Computed values

We ran optB88-vdW//r²SCAN+rVV10 on MoO2Cl2 adsorbed on a full inhibitor layer of 3-hexyne (bound by hexyne → C6H9* + ½ H2; 3.3 per nm²), less one molecule per cell, on bare Mo(110) (1.54 nm² cell) (remark: not checked against measurements) and found that its molecular ΔE_ads (negative for binding) is -4.10 eV.
When an O atom (bonded to 2 In, 1 Ga and 1 Zn; 2.83 Å from the defect) at interstitial H (charge -1; as H on metal; nearest metals Zn at 1.6 Å, In at 2.0 Å, Zn at 3.0 Å, Ga at 3.1 Å and Zn at 3.2 Å) in amorphous InGaZnO_x (In/Ga/Zn molar ratio 5/1/6) is calculated with r²SCAN (remark: such values missed their lab check; a learned potential made the glass; usually not the lowest form at this charge), the electric quadrupole coupling constant C_Q of the O-17 nucleus is -2.98 MHz and the quadrupolar asymmetry is 0.43.
When an O atom (bonded to 1 In, 1 Ga and 1 Zn; 3.27 Å from the defect) (the lower in coupling of 2 such) at an O vacancy (charge 0; the missing O was bonded to 1 In, 1 Ga and 2 Zn; nearest metals Zn at 1.4 Å, Zn at 1.7 Å, In at 2.3 Å, Ga at 2.7 Å and Ga at 3.1 Å) in a-InGaZnO₄ model prepared by cooling at 3 K/ps is calculated with r²SCAN (remark: such values missed their lab check; a learned potential made the glass; includes a lasting rearrangement of the glass), the electric quadrupole coupling constant C_Q of the O-17 nucleus is 3.15 MHz and the quadrupolar asymmetry is 0.26.
We ran r²SCAN on an interstitial osmium atom in Si-I (lowest formation energy configuration for each q) (remark: one charge would lose its carrier to a band) and found that its (0/1-) acceptor level above the valence band is 0.81 eV, its rate of change with pressure of E_T − E_V for the (0/-1) level is -16 meV/GPa and its linear pressure coefficient of E_CBM − ε(0/-1) is -1 meV/GPa. Measurements on Si (Fd-3m) find a defect level below the conduction band of 0.22 eV (for Os, acceptor, probably interstitial).
We ran scalar-relativistic r²SCAN on an isolated system of one neutral sodium atom and one neutral sulfur atom (different orbitals for different spins, lowest state found) and found that its ⟨S²⟩ at 1.5 Å is 0.76, its ⟨S²⟩ at 1.6 Å is 0.76, its ⟨S²⟩ at 1.8 Å is 0.76, its ⟨S²⟩ at 2 Å is 0.76 and its ⟨S²⟩ at 2.2 Å is 0.76.
We ran ωB97M-V/SMD//B3LYP-D4 on Si nitride Si-N bond cleavage by H₂F₃⁻ (Si(OH)₃-NHSiH₃ cluster, aqueous phase) (3 added explicit waters, c(etchant) = 1 mol/L, along the associative path) (remark: this method missed its lab check; the change with temperature is unreliable; ωB97M-V's Si-N barriers are far below those from measured etch rates) and found that its ΔG‡ at 80 °C (maximum rise in G from the reactants or any prior minimum) is 62.7 kJ/mol and its log10 of the per-bond transition state theory rate in s⁻¹ at 80 °C in 1 M etchant is 3.6.
We ran HSE on an interstitial copper atom in sapphire (Al₂O₃) (charge +3, spin 1, about S6 symmetry, nucleus: Al with 6 O at 1.80 to 1.98 Å, 2.28 Å from the atom with the most spin, mean of 2 alike) and found that its ²⁷Al quadrupolar coupling constant is -0.72 MHz, its η_EFG is 0.00, its ∫(ρ↑ − ρ↓) dV over the atom's Voronoi cell is -0.006 electrons, its local s-channel spin population (PAW-sphere projection) is -0.001 electrons, its atomic p spin population ρ_p (PAW sphere) is -0.002 electrons and its atomic d spin population ρ_d (PAW sphere) is -0.001 electrons.
When a nitrogen atom occupying an oxygen lattice site in anatase TiO₂ (space group I4₁/amd) (charge -1, atom: O with 3 Ti at 1.89 to 2.12 Å, 4.0 Å from the defect) is calculated with r²SCAN, the net Bader charge on O in the ground state is -1.16 e and the O Bader charge variation ΔQ with respect to the perfect lattice is 0.00 e.
We ran r²SCAN+SOC on BaPtAs (space group P213) (r2SCAN structure) (remark: without dispersion, so weakly bound layers or chains may lie too far apart) and found that its areal ballistic conductance for transport normal to the (001) plane is 0.0984 ×10¹⁵ S/m², its areal ballistic conductance for transport normal to the (110) plane is 0.0996 ×10¹⁵ S/m² and its areal ballistic conductance for transport normal to the (111) plane is 0.101 ×10¹⁵ S/m².
When the gas-phase reaction TeF2 + H2O → TeF(OH) + HF is calculated with ωB97M-V//PBE0-D3(BJ) (remark: not checked against measurements), the 298 K reaction enthalpy is 6.3 kJ/mol, the reaction free energy at 298 K and 1 bar is 6 kJ/mol, the reaction free energy at 500 K and 1 bar is 6 kJ/mol and the reaction free energy at 700 K and 1 bar is 5 kJ/mol.
We ran GGA-PBEsol on zinc blende AlN co-doped with 33.3% Zn and 16.7% V on the cation sites (stress-free, Al₂₄Zn₁₆V₈N₄₈ SQS supercell, one configuration) (remark: the same calculation in HSE06 missed its lab check) and found that its computed bandgap (counting any defect levels) is 0.16 eV.
We ran B3LYP-D4/C-PCM on the second transition state in the aqueous cleavage of the Si-O bond of Si(OH)2-O in the ring Si(OH)2O(Si(OH)2O)2 (a cluster model of strained SiO2) by OH⁻ (3 further explicit waters, etchant at 1 mol/L, associative path; at this point: Si-O breaks) and found that its interatomic distance r(Si-O) for the bond to the departing group is 2.183 angstrom and its magnitude of the imaginary wavenumber is 158 cm⁻¹.